CaAuP (P63/mmc), wavelength: 633, thickness: 10 by PBEsol, for the best-conducting or the mean polarisation (remark: above a zero of ε1 at 0.28 eV that is too damped to count) -> energy of the lowest plasmon for the best-conducting or the mean polarisation 14.01 eV